DFT results

crystal; space group; method; remark; result
RbCeCl4; Pnma, orthorhombic; r²SCAN+U; -; average volume per atom 27.6 Å³/atom
C26H26F2O2Ti; C2, monoclinic; r²SCAN+rVV10; -; computed E_gap 2.68 eV
La2Rh2Pd; Immm, orthorhombic; DFT-r2SCAN; -; "absorptive part of the interband relative permittivity at 3 eV 18; absorptive part of the interband relative permittivity at 5 eV 8.5"
C20H13Cl2N3; P-1, triclinic; r²SCAN+rVV10; -; "n-type DOS effective mass 6.3 m_0; effective density of states at the conduction band edge at 300 K 4e+20 cm^-3; gap to the next-higher conduction band 0.01 eV; effective mass (holes) 3.1 m_0; hole DOS effective mass 4.3 m_0; 300 K effective density of valence-band states NV 2.2e+20 cm^-3"
CaRhZn11; C2/m, monoclinic; DFT-r2SCAN; -; "absorptive part of the interband relative permittivity at 3 eV 13; absorptive part of the interband relative permittivity at 5 eV 5.3"
Mg3TiNi4; P4/mmm, tetragonal; DFT-r2SCAN; -; "elastic modulus c11 153 GPa; elastic modulus c12 92.9 GPa; elastic modulus c13 85.0 GPa; elastic modulus c33 132 GPa; elastic modulus c44 71.5 GPa; elastic modulus c66 70.5 GPa"
InBF4; Pmn2_1, orthorhombic; DFT-r2SCAN; -; energy separation between the two highest valence bands 0.00 eV
C2H12BI3N2; P2_1/m, monoclinic; r²SCAN+rVV10; -; "nitrogen 2p occupation number per atom 3.7; centroid of the occupied N 2p PDOS (E_VBM = 0) -7.11 eV; iodine 5p occupation number per atom 5.2; centroid of the occupied I 5p PDOS (E_VBM = 0) -1.36 eV"
AuIn7; Fm-3m, cubic; DFT-r2SCAN; -; "unscreened plasma frequency 8.60 eV; square root of the mean-square Fermi velocity 13.3 ×10⁵ m/s; ρ0λ product 9.16 ×10⁻¹⁶ Ω m²"
La2ScPt3Sn4; P-4m2; DFT-r2SCAN; -; "absorptive part of the interband relative permittivity at 3 eV 11; absorptive part of the interband relative permittivity at 5 eV 8.5"
Sr2V2O7; C2/m; DFT-r2SCAN; -; elastic modulus c46 21.2 GPa
BaAg3Sn2; C2/m; DFT-r2SCAN; -; Fermi-level density of states 0.50 per eV per atom
Ac5Pu2S12; C2/m, monoclinic; r²SCAN+rVV10; -; "nearest-neighbour bond length d(Pu–S) 2.59 Å; nearest-neighbour bond length d(Ac–S) 2.93 Å"
BaCuAgSb2; I-4m2; r²SCAN+rVV10; -; "size of the Sb NMR quadrupolar coupling CQ 396 MHz; Sb NQR frequency ν_NQR (highest line) 119 MHz"
Li3Ce3HfSe8; R-3m, rhombohedral; r²SCAN+rVV10; -; average volume per atom 25.6 Å³/atom
FrAlCr2O8; P-3m1; r²SCAN+U; -; "formation energy relative to the convex hull 0.0 meV per atom; mass density 3.90 g cm⁻³; formation energy per atom including spin-orbit coupling -2.152 eV/atom"
K4NpF10; I4/m, tetragonal; DFT-r2SCAN; -; "nearest-neighbour bond length d(Np–F) 2.14 Å; nearest-neighbour bond length d(K–F) 2.53 Å"
Sr2PdZn6; P-3m1, trigonal; DFT-r2SCAN; -; "Fermi-level DOS projected onto Sr 4d orbitals (per eV per Sr atom) 0.67; Fermi-level DOS projected onto Pd 4d orbitals (per eV per Pd atom) 0.17; Fermi-level DOS projected onto Zn 3d orbitals (per eV per Zn atom) 0.007"
LaMn3Si2; C2/m, monoclinic; DFT-r2SCAN; -; "normalized volume derivative of the magnetic moment, (V/M)(dM/dV) 0.79; bulk modulus 79.4 GPa"
Bi2TeSeCl2; P3m1; r²SCAN shifted to the HSE06 gap+SOC; -; "computed onset–gap separation (E_onset − E_gap) 0.05 eV; direct absorption edge (α = 10 μm⁻¹) 1.78 eV; direct contribution to the absorption coefficient at 589 nm 14 per μm; ideal PCE at 0.5 μm absorber thickness (direct transitions only) 22.6 %"
Mg3Ga4; Immm; DFT-r2SCAN; elastically unstable; "elastic modulus c44 15.4 GPa; elastic modulus c55 -3.1 GPa; elastic modulus c66 18.8 GPa"
Sc2AlSnC; P4/mmm, tetragonal; DFT-r2SCAN; -; "absorptive part of the interband relative permittivity at 0.5 eV 24; absorptive part of the interband relative permittivity at 0.75 eV 16; absorptive part of the interband relative permittivity at 1 eV 13; absorptive part of the interband relative permittivity at 1.25 eV 14; absorptive part of the interband relative permittivity at 1.5 eV 17; absorptive part of the interband relative permittivity at 2 eV 20"
(N2H6)Cl2; Pa-3, cubic; r²SCAN+rVV10; -; energy separation between the two highest valence bands 0.00 eV
Pd2Si; P-62m, hexagonal; DFT-r2SCAN; -; "σ_abs/V for a small spherical nanoparticle in water at λ = 400–700 nm 13 μm²/μm³; σ_abs/V for a small spherical nanoparticle in water at λ = 700–1350 nm 5.8 μm²/μm³"
Sc3Ru3Sn2Si; P-62m, hexagonal; DFT-r2SCAN; -; "nearest-neighbour bond length d(Ru–Si) 2.43 Å; nearest-neighbour bond length d(Sc–Si) 2.72 Å; nearest-neighbour bond length d(Ru–Sn) 2.85 Å"
MnInAlTe4; I-4, tetragonal; r²SCAN+rVV10; -; "tellurium 5s occupation number per atom 1.7; centroid of the occupied Te 5s PDOS (E_VBM = 0) -10.75 eV; tellurium 5p occupation number per atom 4.5; centroid of the occupied Te 5p PDOS (E_VBM = 0) -2.13 eV"
SrSnO3; R-3, rhombohedral; DFT-r2SCAN; -; "band-gap shift per unit pressure 45.6 meV/GPa; computed band gap volume deformation potential -5.48 eV; computed direct-gap volume deformation potential aV -6.34 eV; bulk modulus 120 GPa"
Ta2Ni3Ir3; Pmmm, orthorhombic; DFT-r2SCAN; -; "absorptive part of the interband relative permittivity at 3 eV 26; absorptive part of the interband relative permittivity at 5 eV 10"
Sr2AgRhO6; P2_1/c, monoclinic; DFT-r2SCAN; -; average volume per atom 13.2 Å³/atom
AgCd2IO6; R3; DFT-r2SCAN; -; r2SCAN gap without SOC 0.35 eV
KTcH2Br8; P-1, triclinic; r²SCAN+rVV10; -; "⟨q_Bader⟩(K) 0.86 e; ⟨q_Bader⟩(Tc) 1.42 e; ⟨q_Bader⟩(H) 0.22 e; ⟨q_Bader⟩(Br) -0.34 e"
CuScZrS4; Imma, orthorhombic; DFT-r2SCAN; -; "size of the Sc NMR quadrupolar coupling CQ 4.69 MHz; Sc NQR frequency ν_NQR (highest line) 0.998 MHz; EFG tensor eigenvalue Vzz for Zr -2.15 ×10²¹ V/m²; quadrupole asymmetry parameter for zirconium 0.81; size of the Zr NMR quadrupolar coupling CQ 9.14 MHz; Zr NQR frequency ν_NQR (highest line) 2.49 MHz"